Computed values

r2SCAN+rVV10 gives a-HfO<sub>2</sub>–SiO<sub>2</sub>–ZrO<sub>2</sub>–Al<sub>2</sub>O<sub>3</sub> (44.4 mol% HfO<sub>2</sub>, 25.4 mol% SiO<sub>2</sub>, 24.3 mol% ZrO<sub>2</sub>, 5.8 mol% Al<sub>2</sub>O<sub>3</sub>) (remark: a learned potential made the glass) a Cahill-Pohl minimum thermal conductivity at 300 K of 0.98 W/(m K), a Cahill-Pohl minimum thermal conductivity at high temperature of 1.1 W/(m K), a longitudinal speed of sound of 5.20 km/s and a transverse speed of sound of 2.77 km/s.
r2SCAN+rVV10 predicts that a-Si<sub>0.2</sub>C<sub>0.8</sub> (mass density 3.013 g cm⁻³) (remark: a learned potential made the glass) has a Cahill-Pohl minimum thermal conductivity at 300 K of 1.8 W/(m K), a Cahill-Pohl minimum thermal conductivity at high temperature of 3.7 W/(m K), a longitudinal speed of sound of 12.5 km/s and a transverse speed of sound of 7.45 km/s.
r2SCAN+rVV10 predicts that a-Al<sub>2</sub>O<sub>3</sub>–SnO<sub>2</sub>–In<sub>2</sub>O<sub>3</sub>–Ga<sub>2</sub>O<sub>3</sub> (30.8 mol% Al<sub>2</sub>O<sub>3</sub>, 46.2 mol% SnO<sub>2</sub>, 15.4 mol% In<sub>2</sub>O<sub>3</sub>, 7.7 mol% Ga<sub>2</sub>O<sub>3</sub>) (remark: a learned potential made the glass) has a Cahill-Pohl minimum thermal conductivity at 300 K of 1.1 W/(m K), a Cahill-Pohl minimum thermal conductivity at high temperature of 1.3 W/(m K), a longitudinal speed of sound of 5.96 km/s and a transverse speed of sound of 3.13 km/s.
r2SCAN+rVV10 gives a-SiO<sub>2</sub>–CaO (57 mol% SiO<sub>2</sub>, 43 mol% CaO) (remark: a learned potential made the glass) a Cahill-Pohl minimum thermal conductivity at 300 K of 0.99 W/(m K), a Cahill-Pohl minimum thermal conductivity at high temperature of 1.1 W/(m K), a longitudinal speed of sound of 5.59 km/s and a transverse speed of sound of 3.08 km/s.
r2SCAN+rVV10 gives a-Al<sub>2</sub>O<sub>3</sub>-TiO<sub>2</sub>-La<sub>2</sub>O<sub>3</sub> (molar ratio 69.3:24.6:6.1) (remark: a learned potential made the glass) a Cahill-Pohl minimum thermal conductivity at 300 K of 1.3 W/(m K), a Cahill-Pohl minimum thermal conductivity at high temperature of 1.7 W/(m K), a longitudinal speed of sound of 7.41 km/s and a transverse speed of sound of 3.95 km/s.
r2SCAN+rVV10 predicts that amorphous Si85Y9Al6 oxynitride with 37% N (remark: a learned potential made the glass) has a Cahill-Pohl minimum thermal conductivity at 300 K of 1.3 W/(m K), a Cahill-Pohl minimum thermal conductivity at high temperature of 1.6 W/(m K), a longitudinal speed of sound of 7.47 km/s and a transverse speed of sound of 4.30 km/s.
r2SCAN+rVV10 predicts that a-Se<sub>60</sub>S<sub>29</sub>Ag<sub>11</sub> (remark: a learned potential made the glass; its conductivities tend to be high) has a Cahill-Pohl minimum thermal conductivity at 300 K of 0.29 W/(m K), a Cahill-Pohl minimum thermal conductivity at high temperature of 0.30 W/(m K), a longitudinal speed of sound of 2.36 km/s and a transverse speed of sound of 1.21 km/s.
r2SCAN+rVV10 predicts that a-In<sub>2</sub>O<sub>3</sub>-ZnO-SnO<sub>2</sub> (molar ratio 29:46.5:24.5) (remark: a learned potential made the glass) has a Cahill-Pohl minimum thermal conductivity at 300 K of 0.92 W/(m K), a Cahill-Pohl minimum thermal conductivity at high temperature of 1.0 W/(m K), a longitudinal speed of sound of 5.08 km/s and a transverse speed of sound of 2.53 km/s.
r2SCAN+rVV10 predicts that a-Al<sub>2</sub>O<sub>3</sub>–La<sub>2</sub>O<sub>3</sub>–ZrO<sub>2</sub> (53.5 mol% Al<sub>2</sub>O<sub>3</sub>, 21.9 mol% La<sub>2</sub>O<sub>3</sub>, 24.6 mol% ZrO<sub>2</sub>) (remark: a learned potential made the glass) has a Cahill-Pohl minimum thermal conductivity at 300 K of 1.1 W/(m K), a Cahill-Pohl minimum thermal conductivity at high temperature of 1.2 W/(m K), a longitudinal speed of sound of 5.84 km/s and a transverse speed of sound of 3.12 km/s.
r2SCAN+rVV10 predicts that a-Se<sub>60</sub>Ge<sub>19</sub>In<sub>16</sub>As<sub>5</sub> (remark: a learned potential made the glass; its conductivities tend to be high) has a Cahill-Pohl minimum thermal conductivity at 300 K of 0.31 W/(m K), a Cahill-Pohl minimum thermal conductivity at high temperature of 0.32 W/(m K), a longitudinal speed of sound of 2.55 km/s and a transverse speed of sound of 1.39 km/s.
r2SCAN+rVV10 predicts that a-Ta<sub>2</sub>O<sub>5</sub>–HfO<sub>2</sub>–Nb<sub>2</sub>O<sub>5</sub> (61.3 mol% Ta<sub>2</sub>O<sub>5</sub>, 31.9 mol% HfO<sub>2</sub>, 6.7 mol% Nb<sub>2</sub>O<sub>5</sub>) (remark: a learned potential made the glass) has a Cahill-Pohl minimum thermal conductivity at 300 K of 0.80 W/(m K), a Cahill-Pohl minimum thermal conductivity at high temperature of 0.86 W/(m K), a longitudinal speed of sound of 4.23 km/s and a transverse speed of sound of 2.32 km/s.
r2SCAN+rVV10 gives amorphous Ge6Te77S17 (remark: a learned potential made the glass; the alloy has partly unmixed; its conductivities tend to be high) a Cahill-Pohl minimum thermal conductivity at 300 K of 0.23 W/(m K), a Cahill-Pohl minimum thermal conductivity at high temperature of 0.24 W/(m K), a longitudinal speed of sound of 2.19 km/s and a transverse speed of sound of 1.16 km/s.